[SevenNet-0 (machine-learned potential)] orthorhombic Mo3Cr (No. 71): volume = 14.9 A^3/atom